DFT results

Ag$_{3}$Au$_{8}$Zn$_{2}$ (Cmmm, #65) was studied in r2SCAN, where its 4d-projected electron count per Ag site in the occupied bands equals 9.9, its mean energy of the filled silver 4d states measured from the Fermi level equals -4.44 eV, its 5d-projected electron count per Au site in the occupied bands equals 9.8, its mean energy of the filled gold 5d states measured from the Fermi level equals -4.51 eV, its 3d-projected electron count per Zn site in the occupied bands equals 10 and its mean energy of the filled zinc 3d states measured from the Fermi level equals -7.65 eV.